Calculated properties

At the PBE0-D3(BJ)//ωB97X-D3(BJ) level, Cl⁺ fragment ion production via e⁻ + WCl₂ → WCl + Cl⁺ + 2e⁻ in the gas phase (remark: not checked against measurements; a ground state's spin is unsure) shows a thermochemical threshold E_th(0 K) of 17.47 eV.
According to CCSD(T)//ωB97X-D3(BJ), the electron-attachment-induced fragmentation of vapor-phase TiI₂ into TiI⁻ and neutral I (remark: not checked against measurements) has a thermochemical threshold E_th(0 K) of 2.26 eV.
According to B2GP-PLYP-D3(BJ)//ωB97X-D3(BJ), the reaction ZrF₄(NH₃)(g) + e⁻ → ZrF₃(NH₃)⁺(g) + F⁻(g) + e⁻ (remark: not checked against measurements) has a thermochemical threshold E_th(0 K) of 9.40 eV.
According to B2GP-PLYP-D3(BJ)//ωB97X-D3(BJ), dissociative electron ionisation of an isolated Ti(SH)₄ molecule into Ti(SH)₃⁺, neutral SH and 2 outgoing electrons (remark: not checked against measurements) has a thermochemical threshold E_th(0 K) of 10.79 eV.
At the r2SCAN-D4//ωB97X-D3(BJ) level, the gas-phase dissociative ionization e⁻ + ZnMeBr → ZnMe⁺ + Br + 2 e⁻ (remark: not checked against measurements) shows a thermochemical threshold E_th(0 K) of 11.57 eV.
At the r2SCAN-D4//ωB97X-D3(BJ) level, the gas-phase DEA reaction C₂F₅COF + e⁻ → CF₃CFCFO + F⁻ (parent molecule: pentafluoropropionyl fluoride) (remark: not checked against measurements) shows a thermochemical threshold E_th(0 K) of 1.10 eV.
According to CCSD(T)//ωB97X-D3(BJ), the gas-phase EI fragmentation CF₂CFCF₂ + e⁻ → [CF₂CFCF]⁺ + F + 2e⁻ (parent molecule: pentafluoroallyl radical) (remark: not checked against measurements) has a thermochemical threshold E_th(0 K) of 13.41 eV.
According to ωB97M-V//ωB97X-D3(BJ), the gas-phase ion-pair formation e⁻ + ZrCl2(OH)2 → ZrCl2(OH)⁺ + OH⁻ + e⁻ (remark: not checked against measurements) has a thermochemical threshold E_th(0 K) of 11.07 eV.
According to CCSD(T)//ωB97X-D3(BJ), the gas-phase dissociative ionization e⁻ + PH2(SiMe3) → PH(SiMe3) + H⁺ + 2 e⁻ (remark: not checked against measurements) has a thermochemical threshold E_th(0 K) of 17.07 eV.
According to ωB97M-V//ωB97X-D3(BJ), the gas-phase dissociative electron attachment e⁻ + SnI2 → SnI⁻ + I (remark: not checked against measurements) has a thermochemical threshold E_th(0 K) of 1.04 eV.
According to ωB97M-V//ωB97X-D3(BJ), the gas-phase dissociative ionization e⁻ + SiMe3I → SiMe2I⁺ + CH3 + 2 e⁻ (remark: not checked against measurements) has a thermochemical threshold E_th(0 K) of 10.48 eV.
At the CCSD(T)//ωB97X-D3(BJ) level, the gas-phase ion-pair formation e⁻ + AlMe(OSiMe3) → Al(OSiMe3)⁺ + CH3⁻ + e⁻ (remark: not checked against measurements) shows a thermochemical threshold E_th(0 K) of 9.88 eV.
According to r2SCAN-D4//ωB97X-D3(BJ), ion-pair production in the gas phase (e + Pt(CO)₂(PF₃) → Pt(CO)₂⁺ + PF₃⁻ + e) (remark: not checked against measurements) has a thermochemical threshold E_th(0 K) of 10.67 eV.
According to PBE0-D3(BJ)//ωB97X-D3(BJ), the gas-phase dissociative electron attachment e⁻ + HfCpMe2 → HfCpMe + CH3⁻ (remark: not checked against measurements) has a thermochemical threshold E_th(0 K) of 3.19 eV.
According to PBE0-D3(BJ)//ωB97X-D3(BJ), the gas-phase dissociative ionization e⁻ + B2(OH)4 → HOB(OH)B(O)OH + H⁺ + 2 e⁻ (parent molecule: tetrahydroxydiboron) (remark: not checked against measurements) has a thermochemical threshold E_th(0 K) of 17.97 eV.
According to CCSD(T)//ωB97X-D3(BJ), Cl⁺ fragment ion production via e⁻ + SnCl₂(NH₂) → SnCl(NH₂) + Cl⁺ + 2e⁻ in the gas phase (remark: not checked against measurements) has a thermochemical threshold E_th(0 K) of 14.75 eV.
At the r2SCAN-D4//ωB97X-D3(BJ) level, the gas-phase reaction e + HfH → Hf⁺ + H + 2e (remark: not checked against measurements; includes a large, rough spin-orbit shift; an atom's spin-orbit lowering may be too small) shows a thermochemical threshold E_th(0 K) of 9.35 eV.
At the CCSD(T)//ωB97X-D3(BJ) level, e + BaCl → Ba+ + Cl- + e (ion-pair production, gas phase) (remark: not checked against measurements) shows a thermochemical threshold E_th(0 K) of 6.20 eV.
According to B2GP-PLYP-D3(BJ)//ωB97X-D3(BJ), the gas-phase dissociative electron attachment e⁻ + ZnH(OSiMe3) → Zn(OSiMe3) + H⁻ (remark: not checked against measurements) has a thermochemical threshold E_th(0 K) of 2.89 eV.
At the r2SCAN-D4//ωB97X-D3(BJ) level, the gas-phase dissociative ionization e⁻ + ZnEt(NEtMe) → Zn(NEtMe)⁺ + C2H5 + 2 e⁻ (remark: not checked against measurements) shows a thermochemical threshold E_th(0 K) of 9.82 eV.
At the ωB97M-V//ωB97X-D3(BJ) level, the gas-phase dissociative electron attachment e⁻ + SiMe2(OSiH3) → SiMe(OSiH3)⁻ + CH3 (remark: not checked against measurements) shows a thermochemical threshold E_th(0 K) of 1.92 eV.
At the r2SCAN-D4//ωB97X-D3(BJ) level, the gas-phase dissociative electron attachment e⁻ + AlF3(SMe2) → AlF3⁻ + Me2S (remark: not checked against measurements) shows a thermochemical threshold E_th(0 K) of 0.29 eV.
According to ωB97M-V//ωB97X-D3(BJ), the gas-phase ion-pair formation e⁻ + YCl2(NHMe) → YCl(NHMe)⁺ + Cl⁻ + e⁻ (remark: not checked against measurements) has a thermochemical threshold E_th(0 K) of 7.73 eV.
According to CCSD(T)//ωB97X-D3(BJ), the gas-phase dissociative ionization e⁻ + c-C4H7F → C4H7 (SMILES [CH]1CCC1) + F⁺ + 2 e⁻ (parent molecule: fluorocyclobutane) has a thermochemical threshold E_th(0 K) of 22.29 eV.